formula; functional; remark; result
one Pt atom on free-standing monolayer 1H-WSe2 with two Se vacancies, one in each face and as close as they can be; HSE06+rVV10 on r²SCAN+rVV10 geometries; "the same calculation in r2SCAN+rVV10 missed its lab check; the saddle is unconfirmed"; "energy relative to the free atom (at the transition state for passing through) -3.31 eV; energy relative to an adatom on the pristine sheet (at the transition state for passing through) -0.73 eV"
Sc adatom on a free-standing 1T-ZrS2 monolayer containing a single top-layer S vacancy; RPBE on r²SCAN+rVV10 geometries; "the same calculation in r2SCAN+rVV10 missed its lab check; may not be converged"; "energy relative to the free atom (at the transition state for passing through) -2.48 eV; energy relative to an adatom on the pristine sheet (at the transition state for passing through) 1.92 eV"
one gold atom on an unsupported 1H-WS2 monolayer with two neighbouring columns of sulfur removed; rev-vdW-DF2 on r²SCAN+rVV10 geometries; the same calculation in r2SCAN+rVV10 missed its lab check; "energy relative to the free atom (at the transition state for passing through) 0.11 eV; energy relative to an adatom on the pristine sheet (at the transition state for passing through) 0.93 eV"
one Ni atom on an unsupported 1H-MoS2 monolayer in which a single Mo is replaced with Nb; rev-vdW-DF2 on r²SCAN+rVV10 geometries; "the same calculation in r2SCAN+rVV10 missed its lab check; the path crosses beside the opening"; "energy relative to the free atom (at the transition state for passing through) -0.58 eV; energy relative to an adatom on the pristine sheet (at the transition state for passing through) 2.84 eV"
one lead atom on an unsupported, defect-free monolayer of 1T-SnS2; r²SCAN+rVV10; "this method missed its lab check; may not be converged; the highest hop lies on one face, not in the crossing"; "energy relative to the free atom (at the transition state for passing through) -0.27 eV; energy relative to bulk Pb (at the transition state for passing through) 2.83 eV"
one Ti adatom on freestanding perfect 1H-MoS2 monolayer with the in-plane lattice expanded by 6% biaxially; RPBE on r²SCAN+rVV10 geometries; "the same calculation in r2SCAN+rVV10 missed its lab check; may not be converged; the highest hop lies on one face, not in the crossing"; energy relative to the free atom (at the transition state for passing through) -2.17 eV
single Nb atom on a pristine 2D InSe sheet, one monolayer thick and freestanding; HSE06+rVV10 on r²SCAN+rVV10 geometries; "the same calculation in r2SCAN+rVV10 missed its lab check; the highest hop lies on one face, not in the crossing"; energy relative to the free atom (at the transition state for passing through) -2.34 eV
one Re atom on a free-standing graphene membrane with an O-substituted one-ring nanopore (6 C atoms missing, 6 rim atoms replaced by O); r²SCAN+rVV10; "this method missed its lab check; a second code binds it more weakly"; energy relative to the free atom (at the transition state for passing through) 0.05 eV
single iridium atom on free-standing graphene with a four-atom vacancy centred on one C with its three neighbours, its 6 edge atoms each bonded to one H; rev-vdW-DF2 on r²SCAN+rVV10 geometries; the same calculation in r2SCAN+rVV10 missed its lab check; "energy relative to the free atom (at the transition state for passing through) -2.24 eV; energy relative to an adatom on the pristine sheet (at the transition state for passing through) -0.74 eV"
one Cr atom on substrate-free monolayer 1H-MoS2 with an isolated O_S point defect in the top S sublayer; RPBE on r²SCAN+rVV10 geometries; "the same calculation in r2SCAN+rVV10 missed its lab check; the path crosses beside the opening"; "energy relative to the free atom (at the transition state for passing through) 1.78 eV; energy relative to an adatom on the pristine sheet (at the transition state for passing through) 2.62 eV"
one tantalum atom on an unsupported, defect-free monolayer of 1T-TiS2; r²SCAN+rVV10; this method missed its lab check; "energy relative to the free atom (at the transition state for passing through) -5.72 eV; energy relative to bulk Ta (at the transition state for passing through) 2.59 eV"
isolated K atom on free-standing monolayer octahedral (1T) PtSe2 with one Pt site vacant; rev-vdW-DF2 on r²SCAN+rVV10 geometries; "the same calculation in r2SCAN+rVV10 missed its lab check; the highest hop lies on one face, not in the crossing"; "energy relative to the free atom (at the transition state for passing through) -1.16 eV; energy relative to an adatom on the pristine sheet (at the transition state for passing through) 0.63 eV"
single tungsten atom on free-standing graphene with a four-atom vacancy centred on one C with its three neighbours, its 6 edge atoms each bonded to one H; rev-vdW-DF2 on r²SCAN+rVV10 geometries; the same calculation in r2SCAN+rVV10 missed its lab check; "energy relative to the free atom (at the transition state for passing through) -2.12 eV; energy relative to an adatom on the pristine sheet (at the transition state for passing through) -1.44 eV"
single Rh atom on a pristine 2D GaS sheet, one monolayer thick and freestanding; r²SCAN+rVV10; "this method missed its lab check; may not be converged"; "energy relative to the free atom (at the transition state for passing through) -2.17 eV; energy relative to bulk Rh (at the transition state for passing through) 3.61 eV"
Fe on free-standing graphene with an O_4 divacancy (O substituting rim carbons); rev-vdW-DF2 on r²SCAN+rVV10 geometries; "the same calculation in r2SCAN+rVV10 missed its lab check; a lower path may be missing"; "energy relative to the free atom (at the transition state for passing through) -0.51 eV; energy relative to an adatom on the pristine sheet (at the transition state for passing through) 0.04 eV"
one Ru atom on substrate-free monolayer 1H-WSe2 with an isolated O_Se point defect in the top Se sublayer; HSE06+rVV10 on r²SCAN+rVV10 geometries; the same calculation in r2SCAN+rVV10 missed its lab check; "energy relative to the free atom (at the transition state for passing through) -0.43 eV; energy relative to an adatom on the pristine sheet (at the transition state for passing through) 1.51 eV"
one copper atom on an unsupported, defect-free monolayer of 1T-HfS2; rev-vdW-DF2 on r²SCAN+rVV10 geometries; "the same calculation in r2SCAN+rVV10 missed its lab check; may not be converged"; energy relative to the free atom (at the transition state for passing through) -0.07 eV
1T-HfS2 monolayer, free-standing, with adjacent upper-face and lower-face S vacancies at minimum separation and one Li atom; rev-vdW-DF2 on r²SCAN+rVV10 geometries; the same calculation in r2SCAN+rVV10 missed its lab check; "energy relative to the free atom (at the transition state for passing through) -0.81 eV; energy relative to an adatom on the pristine sheet (at the transition state for passing through) 2.02 eV"
1T-ZrS2 monolayer, free-standing, with adjacent upper-face and lower-face S vacancies at minimum separation and one Sn atom; HSE06+rVV10 on r²SCAN+rVV10 geometries; "the same calculation in r2SCAN+rVV10 missed its lab check; may not be converged; the empty opening is metastable"; "energy relative to the free atom (at the transition state for passing through) -2.69 eV; energy relative to an adatom on the pristine sheet (at the transition state for passing through) -0.36 eV"
one Co atom on free-standing monolayer h-BN with a 21.8° tilt boundary of pentagons and heptagons, with N-N bonds; r²SCAN+rVV10; "this method missed its lab check; the highest hop lies on one face, not in the crossing"; "energy relative to the free atom (at the transition state for passing through) 0.48 eV; energy relative to bulk Co (at the transition state for passing through) 5.37 eV; energy relative to an adatom on the pristine sheet (at the transition state for passing through) 1.23 eV"
one Al atom on free-standing pristine monolayer 1H-WSe2, at 2% biaxial tension; HSE06+rVV10 on r²SCAN+rVV10 geometries; "the same calculation in r2SCAN+rVV10 missed its lab check; the saddle is unconfirmed"; energy relative to the free atom (at the transition state for passing through) 0.42 eV
one Ta atom on free-standing monolayer 1T-HfSe2 with one Se vacancy in the upper face; r²SCAN+rVV10; "this method missed its lab check; may not be converged"; "energy relative to the free atom (at the transition state for passing through) -3.55 eV; energy relative to bulk Ta (at the transition state for passing through) 4.76 eV; energy relative to an adatom on the pristine sheet (at the transition state for passing through) 1.25 eV"
one Ir atom on free-standing monolayer 1H-MoTe2 with O in place of one Te of the upper face; r²SCAN+rVV10; "this method missed its lab check; may not be converged"; "energy relative to the free atom (at the transition state for passing through) -3.41 eV; energy relative to bulk Ir (at the transition state for passing through) 4.17 eV; energy relative to an adatom on the pristine sheet (at the transition state for passing through) 0.04 eV"
one Zr atom on defect-free freestanding single-layer 1H-MoSe2; r²SCAN+rVV10; this method missed its lab check; "energy relative to the free atom (at the transition state for passing through) -1.97 eV; energy relative to bulk Zr (at the transition state for passing through) 3.99 eV"
Mo adatom on a free-standing 1T-SnS2 monolayer containing a single top-layer S vacancy; rev-vdW-DF2 on r²SCAN+rVV10 geometries; "the same calculation in r2SCAN+rVV10 missed its lab check; may not be converged; the highest hop lies on one face, not in the crossing"; "energy relative to the free atom (at the transition state for passing through) -3.79 eV; energy relative to an adatom on the pristine sheet (at the transition state for passing through) 0.95 eV"
single W atom on a pristine 2D GaSe sheet, one monolayer thick and freestanding; r²SCAN+rVV10; "this method missed its lab check; the top is a crossing of two electronic states"; "energy relative to the free atom (at the transition state for passing through) -0.65 eV; energy relative to bulk W (at the transition state for passing through) 7.71 eV"
one Li atom on free-standing monolayer 1T-PtSe2 with two Se vacancies, one in each face and as close as they can be; r²SCAN+rVV10; "this method missed its lab check; may not be converged"; "energy relative to the free atom (at the transition state for passing through) -2.11 eV; energy relative to bulk Li (at the transition state for passing through) -0.49 eV; energy relative to an adatom on the pristine sheet (at the transition state for passing through) -0.02 eV"
one Cr atom on free-standing monolayer 1T-PtS2 with two S vacancies, one in each face and as close as they can be; RPBE on r²SCAN+rVV10 geometries; "the same calculation in r2SCAN+rVV10 missed its lab check; may not be converged; the empty opening is metastable; the highest hop lies on one face, not in the crossing"; "energy relative to the free atom (at the transition state for passing through) -2.35 eV; energy relative to an adatom on the pristine sheet (at the transition state for passing through) -1.01 eV"
In adatom on a free-standing 1T-ZrS2 monolayer containing a single top-layer S vacancy; HSE06+rVV10 on r²SCAN+rVV10 geometries; "the same calculation in r2SCAN+rVV10 missed its lab check; the saddle is unconfirmed"; "energy relative to the free atom (at the transition state for passing through) 0.93 eV; energy relative to an adatom on the pristine sheet (at the transition state for passing through) 3.35 eV"
Li/GaS monolayer with one upper-face S monovacancy (one Li atom, no substrate); RPBE on r²SCAN+rVV10 geometries; the same calculation in r2SCAN+rVV10 missed its lab check; "energy relative to the free atom (at the transition state for passing through) -0.33 eV; energy relative to an adatom on the pristine sheet (at the transition state for passing through) 0.61 eV"
isolated Li atom on substrate-free 1H-WSe2 single layer with a through-thickness Se divacancy, one Se atom missing from each face at the same lateral site; r²SCAN+rVV10; "this method missed its lab check; the path crosses beside the opening"; "energy relative to the free atom (at the transition state for passing through) 1.30 eV; energy relative to bulk Li (at the transition state for passing through) 2.92 eV; energy relative to an adatom on the pristine sheet (at the transition state for passing through) 2.50 eV"
one Ru atom on defect-free freestanding single-layer 1H-MoSe2; RPBE on r²SCAN+rVV10 geometries; the same calculation in r2SCAN+rVV10 missed its lab check; energy relative to the free atom (at the transition state for passing through) -0.46 eV